First-principles data

When the (001) surface of Pd₄S in P4̄2₁c, no. 114 (8.3 Å film) is calculated with DFT (r2SCAN), the mean distance to the nearest neighbour is 2.292 Å, the distance between the film's outermost nuclei is 7.109 Å and the shortest distance between two atoms is 2.259 Å. We ran DFT (LDA) on a substitutional F impurity at the C site (FC) (next to 3 Nb and 3 Ta) in TaNb₃C₂ in P3m1, no. 156 (1 in 8) and found that its theoretical gap between filled and empty levels is 0.000 eV. We ran DFT (r2SCAN) on the (101) surface of gamma-TiCu in P4/nmm (11.1 Å film) and found that its surface energy is 2.40 J/m2. We ran rVV10 on a free-standing 2D crystal of GeGaSbTe₄ in R3m, no. 160 (1 layer) (remark: doubtful) and found that its density of states within about 0.2 eV of the Fermi level is 0.669 states/eV per atom.